Computed values

crystal  space group  system  functional  remark  result
vapor-phase elimination of atomic O from Zr(O)H to give ZrH  -  -  CCSD(T)//ωB97X-D3(BJ)  not checked against measurements; some of this molecule's thresholds have a large triples correction; a ground state's spin is unsure  bond strength (BDE, 0 K) 8.17 eV
diamond cubic Si  Fd-3m  point defect Sc_i, global-minimum configuration found for each charge state  DD-r2SCAN  -  E(+2/+3) - E_VBM 0.07 eV; dε(+3/+2)/dP, referenced to the VBM -11 meV/GPa; linear pressure coefficient of E_CBM − ε(+3/+2) -6 meV/GPa
hexagonal wurtzite Al0.83Sc0.17N with compensating cation and N vacancies at sublattice site fractions of 4.17% and 4.17% respectively  -  zero stress, one Al38Sc8N46 SQS supercell, coherent switching path through the planar layered-hexagonal structure  DFT-PBEsol  the same calculation in r2SCAN+rVV10 missed its lab check; real films switch at far lower fields  intrinsic coercive field from the maximum slope of the switching path, forward 11.6 MV/cm; intrinsic coercive field from the maximum slope of the switching path, backward 12.6 MV/cm
reaction HCl* → Cl* + H* on Si-terminated TiSi(210) (axes b < c < a)  -  -  r2SCAN+rVV10//rev-vdW-DF2  not checked against measurements  surface reaction energy ΔE, each adsorbate in its own cell -1.26 eV
AlN  P63mc  ordered alloy with Sc on 1 of 2 Al sites, wurtzite structure, neutral AlScN2 cell of symmetry P3m1, Sc fills whole (0001) planes, in tension along [0001], other stresses relaxed  DFT-r2SCAN  -  transverse strain along [2-1-10] at 15% tensile strain -3.2 %; transverse strain along [2-1-10] at 17.5% tensile strain -3.3 %; transverse strain along [2-1-10] at 20% tensile strain -3.4 %; transverse strain along [2-1-10] at 22.5% tensile strain -3.3 %
half-Heusler BiNiZr  -  r2SCAN-optimized geometry  DFT-r2SCAN  -  product of bulk resistivity and electron mean free path, ρ₀λ, for constant mean free path 12.9 ×10⁻¹⁶ Ω m²
monoclinic HfO2  -  point defect F_i, spin magnetic moments of 1 and 0 μB in charge states 0 and -1, respectively, metastable in charge state -1  r2SCAN + one-dimensional multiphonon theory with HSE06 coupling  depends on where the coupling is taken; such values missed their lab check badly, and real capture can be far faster  direct non-radiative multiphonon capture cross-section for electrons at room temperature, defect initially in charge state 0 6.5e-23 cm²
anatase TiO2  -  point defect Rh_Ti, using elemental reference phases for the atomic chemical potentials  DFT-HSE06  a hybrid suits this metal reservoir poorly; not checked against measurements  formation energy (E_F = E_g/2) 8.38 eV; stable charge state q at midgap E_F 0.00 e; E_f(q = +3, E_F = E_VBM) 5.38 eV; E_f(q = +2, E_F = E_VBM) 6.07 eV; E_f(q = +1, E_F = E_VBM) 7.02 eV; E_f(q = 0, E_F = E_VBM) 8.38 eV
hydroxyl-terminated α-Al2O3(0001) at a bridging OH coverage of 15.3 nm⁻²  -  C atom (in C13H17HfO; bonded to 3 C and Hf) of the adsorbed product of the step O-H* + Hf(MeCp)2Me(OMe) → O-Hf(MeCp)2(OMe)* + CH4, adsorbed at a surface density of 0.73 × 10¹⁴ per cm²  r2SCAN ΔSCF on r2SCAN+rVV10 geometries  not checked against measurements; the product may have lower forms  core-level C 1s binding-energy shift (relative to C bonded to 3 C and Hf in gaseous Hf(MeCp)2Me(OMe)) -1.42 eV; initial-state part of the C 1s shift (relative to C bonded to 3 C and Hf in gaseous Hf(MeCp)2Me(OMe)) -0.66 eV; final-state (screening) part of the C 1s shift (relative to C bonded to 3 C and Hf in gaseous Hf(MeCp)2Me(OMe)) -0.76 eV
near-surface diffusion of atomic H into the W(110) slab  -  hydrogen coverage 1.8 nm⁻², from the most favorable site on the surface to the most favorable one at most 2.15 Å beneath it  r2SCAN+rVV10 on rescaled rev-vdW-DF2 geometries  -  overall energy barrier without zero-point correction 1.86 eV
metal-to-metal interface of fcc Cu(111) with an interfacial F dose of 12 × 10¹⁴ at/cm²  -  layers listed bottom to top, parallel close-packed rows, the two electrodes aligned  r2SCAN + Landauer transport  this method missed its lab check on sharp joins of pure metals; an idealized interface  Sharvin-corrected specific resistance 7.28 fΩ m²; average electron reflection coefficient 89.0 %; Landauer G/A 0.1223 ×10¹⁵ S/m²
Te solute at the Σ5(310)[001] STGB in fcc Ag  -  substituted for the most compressed Ag atom, one solute atom per 1.07 nm² of grain boundary  DFT-r2SCAN  this method missed its lab check  E_seg vs. substitutional solute in bulk Ag (E_seg < 0: segregation favored) 0.10 eV
the gas-phase dissociative ionization e⁻ + MoCpH2 → MoCpH⁺ + H + 2 e⁻  -  -  ωB97M-V//ωB97X-D3(BJ)  not checked against measurements  thermochemical threshold E_th(0 K) 9.14 eV
the gas-phase dissociation GaH(OiPr) → Ga(OiPr) + H  -  -  ωB97M-V//ωB97X-D3(BJ)  not checked against measurements  bond strength (BDE, 0 K) 0.99 eV
gas-phase reaction SiH2(NHtBu)2 + HF → SiH2F(NHtBu) + tBuNH2  -  -  transition-state theory on PBE0-D3(BJ)  not checked against measurements; the barrier from the reactants' complex may be much higher  log10(k′/s⁻¹), with k′ the pseudo-first-order rate constant at 100 Pa co-reactant and 200 °C 2.3; log10(k′/s⁻¹), with k′ the pseudo-first-order rate constant at 100 Pa co-reactant and 300 °C 2.2; log10(k′/s⁻¹), with k′ the pseudo-first-order rate constant at 100 Pa co-reactant and 400 °C 2.2
C_i at an asymmetric Σ27 GB in bcc Mo ((1 -4 1)/(-11 -4 5), 35.4°)  -  site at rank 14 of 67 in descending stability according to a machine-learned interatomic potential, solute atoms per area 0.79 nm⁻²  RPBE  not checked against measurements  energy change on moving the solute from its most stable site in bulk Mo to this site (negative if bound) -1.35 eV
low-density amorphous InGaZnO4 (4.75 g/cm³)  -  O atom (bonded to 2 In and 2 Zn; 3.47 Å from the defect) at an O vacancy (charge +2; the missing O was bonded to 1 In, 1 Ga and 1 Zn; nearest metals Ga at 2.1 Å, In at 2.5 Å, Zn at 2.5 Å, In at 3.3 Å and Ga at 3.4 Å)  DFT-r2SCAN  such values missed their lab check; a learned potential made the glass  ¹⁷O quadrupole coupling constant (C_Q) 2.47 MHz; asymmetry η_Q of the quadrupole coupling tensor 0.38
β-MoSi2  P6_222  point defect Na_i, using elemental reference phases for the atomic chemical potentials  rev-vdW-DF2 with HSE06 band edges  an unsure finite-size correction; a lower state may be missing; the guest may have taken a host atom's site; not checked against measurements  formation energy (E_F = E_g/2) 8.36 eV; stable charge state q at midgap E_F -1 e
the (114)[1-10] symmetric tilt grain boundary in θ-CuAl2  -  -  r2SCAN + Landauer transport  this method missed its lab check on pure metals' clean boundaries; may include another fault beside the boundary  Sharvin-corrected specific resistance 1.05 fΩ m²; average electron reflection coefficient 52.7 %; Landauer G/A 0.5037 ×10¹⁵ S/m²
homolytic cleavage of the S–I bond in gaseous SI  -  -  ωB97M-V//ωB97X-D3(BJ)  not checked against measurements  bond strength (BDE, 0 K) 2.16 eV
bare TiN(100)  -  reaction [CH3S]* + MoCl5 → Cl* + [CH3S]MoCl4 at a full inhibitor layer of methanethiol (bound by MeSH → CH3S* + ½ H2; 6.2 per nm²), 1.78 nm² cell  r2SCAN+rVV10  not checked against measurements; from a constrained structure, not a true saddle; its electronic state is in doubt; the adsorbed precursor is ionized, so this holds only at about one per cell  E_a from the adsorbed state 0.93 eV
HCHO_ads on nickel (111)  -  -  RPBE//rev-vdW-DF2  the same calculation in rev-vdW-DF2 missed its lab check  binding energy to the surface (negative if bound) -0.23 eV; formation energy referenced to gas-phase CH4, H2O and H2 2.14 eV
HCO adsorbed on CHC-precovered Rh(111) with 4.0 CHC per nm²  -  1.01 nm² of surface per periodic cell  rev-vdW-DF2  this method missed its lab check on clean surfaces; the surface itself rearranges; the layer rearranges into a lower form than its reference  formation energy referenced to gas-phase CH4, H2O and H2 1.31 eV
CuAu-ordered GaAlAs2  P-4m2  Bi on Al's site, an ordered alloy, with the pure elements as reservoirs  rev-vdW-DF2 with HSE06 band edges  not checked against measurements  formation energy (E_F = E_g/2) 2.76 eV; stable charge state q at midgap E_F 0.00 e